{"formula": "RuSi", "sg": "Pm-3m, no. 221", "case": "unsupported (110) film with a thickness of 1.44 nm, made, 7 atomic layers, 300 K, current along [001], by projection on atomic spheres", "xc": "DFT-r2SCAN", "share of the ballistic conductance (layer 1 from the top, Ru/Si) [%]": 24.4, "share of the ballistic conductance (layer 2 from the top, Ru/Si) [%]": 10.7, "share of the ballistic conductance (layer 3 from the top, Ru/Si) [%]": 10.3, "share of the ballistic conductance (layer 4 from the top, Ru/Si) [%]": 9.2}
{"formula": "NbSi₂", "sg": "P6₂22, no. 180", "case": "unsupported (10-11) film with a thickness of 0.43 nm, made, 11 atomic layers, both faces Si-terminated and cut 0.67 Å above the next Si layer, 300 K, current along [1-210], by projection on atomic spheres", "xc": "DFT-r2SCAN", "remark": "the relaxation wasn't fully converged; magnetic here, unlike the bulk, perhaps spuriously; functionals differ widely on its moments; very sensitive to the Fermi level", "share of the ballistic conductance (layer 1 from the top, Si) [%]": 3.2, "share of the ballistic conductance (layer 2 from the top, Si) [%]": 3.4, "share of the ballistic conductance (layer 3 from the top, Si) [%]": 2.5, "share of the ballistic conductance (layer 4 from the top, Si) [%]": 3.0, "share of the ballistic conductance (layer 5 from the top, Nb) [%]": 22.2, "share of the ballistic conductance (layer 6 from the top, Nb) [%]": 25.0}
{"formula": "OsAl", "sg": "Pm-3m, no. 221", "case": "unsupported (110) film with a thickness of 1.91 nm, made, 9 atomic layers, 300 K, current along [001], by projection on atomic spheres", "xc": "DFT-r2SCAN", "share of the ballistic conductance (layer 1 from the top, Al/Os) [%]": 13.6, "share of the ballistic conductance (layer 2 from the top, Al/Os) [%]": 11.7, "share of the ballistic conductance (layer 3 from the top, Al/Os) [%]": 9.0, "share of the ballistic conductance (layer 4 from the top, Al/Os) [%]": 10.2, "share of the ballistic conductance (layer 5 from the top, Al/Os) [%]": 11.0}
{"formula": "Al₃Zr", "sg": "I4/mmm, no. 139", "case": "unsupported (001) film with a thickness of 2.8 nm, made, D023 structure, 19 atomic layers, both faces Al-terminated and cut 2.14 Å above the next Al/Zr layer, 300 K, current along [010], by projection on atomic spheres", "xc": "DFT-r2SCAN", "share of the ballistic conductance (layer 1 from the top, Al) [%]": 6.9, "share of the ballistic conductance (layer 2 from the top, Al) [%]": 1.4, "share of the ballistic conductance (layer 3 from the top, Zr) [%]": 12.5, "share of the ballistic conductance (layer 4 from the top, Al) [%]": 2.9, "share of the ballistic conductance (layer 5 from the top, Zr) [%]": 10.5, "share of the ballistic conductance (layer 6 from the top, Al) [%]": 1.3}
{"formula": "Au", "sg": "Fm-3m, no. 225", "case": "unsupported (111) film with a thickness of 5 nm, made, 21 atomic layers, 300 K, current along [10-1], by projection on atomic spheres", "xc": "DFT-r2SCAN", "share of the ballistic conductance (layer 1 from the top) [%]": 5.1, "share of the ballistic conductance (layer 2 from the top) [%]": 4.7, "share of the ballistic conductance (layer 3 from the top) [%]": 4.7, "share of the ballistic conductance (layer 4 from the top) [%]": 4.7, "share of the ballistic conductance (layer 5 from the top) [%]": 4.7, "share of the ballistic conductance (layer 6 from the top) [%]": 4.7}
{"formula": "Pd2Si", "sg": "P-62m", "case": "free-standing 1.25 nm thick (0001) film, 7 atomic layers, both faces Pd/Si-terminated and cut 1.75 Å above the next Pd/Si layer, 300 K, current along [11-20], by projection on atomic spheres", "xc": "DFT-r2SCAN", "share of the ballistic conductance (layer 1 from the top, Pd/Si) [%]": 15.9, "share of the ballistic conductance (layer 2 from the top, Pd/Si) [%]": 13.1, "share of the ballistic conductance (layer 3 from the top, Pd/Si) [%]": 15.3, "share of the ballistic conductance (layer 4 from the top, Pd/Si) [%]": 11.5, "share of the ballistic conductance (layer 5 from the top, Pd/Si) [%]": 15.3, "share of the ballistic conductance (layer 6 from the top, Pd/Si) [%]": 13.0}
{"formula": "Al₃Ir", "sg": "P6₃/mmc, no. 194", "case": "free-standing [0001] nanowire (d = 0.82 nm), 27 atoms per repeat, as Al20Ir7, 300 K, current along the wire, by projection on atomic spheres", "xc": "DFT-r2SCAN", "remark": "partly reconstructed from the ideal cut", "share of the ballistic conductance (on the undercoordinated atoms) [%]": 88.0}
{"formula": "Pt", "sg": "Fm-3m", "case": "free-standing 0.68 nm thick (111) film, 3 atomic layers, with 7.5 Cl atoms/nm² adsorbed in an ordered layer on the top face, 300 K, current along [10-1], by projection on atomic spheres", "xc": "DFT-PBEsol", "remark": "the adsorbed atoms are so close that they probably repel and overlap", "share of the ballistic conductance (on the adsorbed Cl) [%]": 2.8, "share of the ballistic conductance (layer 1 from the top) [%]": 29.1, "share of the ballistic conductance (layer 2 from the top) [%]": 36.6, "share of the ballistic conductance (layer 3 from the top) [%]": 31.5}
{"formula": "CuAl₂", "sg": "I4/mcm, no. 140", "case": "unsupported (110) film with a thickness of 3.11 nm, made, 29 atomic layers, both faces Al-terminated and cut 1.35 Å above the next Al layer, with 4.9 H atoms/nm² adsorbed in an ordered layer on the top face, 300 K, current along [001], by projection on atomic spheres", "xc": "DFT-r2SCAN", "share of the ballistic conductance (layer 24 from the top, Al) [%]": 1.7, "share of the ballistic conductance (layer 25 from the top, Al) [%]": 3.2, "share of the ballistic conductance (layer 26 from the top, Al) [%]": 1.4, "share of the ballistic conductance (layer 27 from the top, Cu) [%]": 8.0, "share of the ballistic conductance (layer 28 from the top, Al) [%]": 1.5, "share of the ballistic conductance (layer 29 from the top, Al) [%]": 3.3}
{"formula": "Ni2Si", "sg": "Pnma", "case": "free-standing 0.81 nm diameter [010] nanowire, 18 atoms per repeat, as Ni12Si6, 300 K, current along the wire, by projection on atomic spheres", "xc": "DFT-r2SCAN", "remark": "partly reconstructed from the ideal cut", "share of the ballistic conductance (on the undercoordinated atoms) [%]": 81.0}
{"formula": "Ni", "sg": "Fm-3m", "case": "free-standing 3 nm thick (111) film, 15 atomic layers, 300 K, current along [10-1], by projection on atomic spheres", "xc": "DFT-PBEsol", "share of the ballistic conductance (layer 7 from the top) [%]": 6.7, "share of the ballistic conductance (layer 8 from the top) [%]": 6.7}
{"formula": "ZrSi₂", "sg": "Cmcm, no. 63", "case": "unsupported (010) film with a thickness of 4.71 nm, made, 31 atomic layers, both faces Si-terminated and cut 2.14 Å above the next Zr layer, 300 K, current along [001], by projection on atomic spheres", "xc": "DFT-r2SCAN", "share of the ballistic conductance (layer 1 from the top, Si) [%]": 8.6, "share of the ballistic conductance (layer 2 from the top, Zr) [%]": 7.6, "share of the ballistic conductance (layer 3 from the top, Si) [%]": 1.2, "share of the ballistic conductance (layer 4 from the top, Si) [%]": 0.9, "share of the ballistic conductance (layer 5 from the top, Zr) [%]": 4.2, "share of the ballistic conductance (layer 6 from the top, Si) [%]": 1.5}
{"formula": "Mo₃Si", "sg": "Pm-3n, no. 223", "case": "unsupported (100) film with a thickness of 0.92 nm, made, 7 atomic layers, both faces Mo/Si-terminated, 300 K, current along the less conductive in-plane <100> axis, by projection on atomic spheres", "xc": "DFT-r2SCAN", "share of the ballistic conductance (layer 1 from the top, Mo/Si) [%]": 17.8, "share of the ballistic conductance (layer 2 from the top, Mo) [%]": 8.8, "share of the ballistic conductance (layer 3 from the top, Mo/Si) [%]": 10.9, "share of the ballistic conductance (layer 4 from the top, Mo) [%]": 7.3, "share of the ballistic conductance (layer 5 from the top, Mo/Si) [%]": 19.4, "share of the ballistic conductance (layer 6 from the top, Mo) [%]": 13.4}
{"formula": "TaP", "sg": "I4₁md, no. 109", "case": "unsupported (001) film with a thickness of 1.14 nm, made, 8 atomic layers, unlike faces with the top one Ta-terminated, with 9 Cl atoms/nm² adsorbed in an ordered layer on the top face, 300 K, current along the more conductive in-plane <100> axis, by projection on atomic spheres", "xc": "DFT-r2SCAN", "share of the ballistic conductance (layer 6 from the top, P) [%]": 1.9, "share of the ballistic conductance (layer 7 from the top, Ta) [%]": 12.3, "share of the ballistic conductance (layer 8 from the top, P) [%]": 8.6}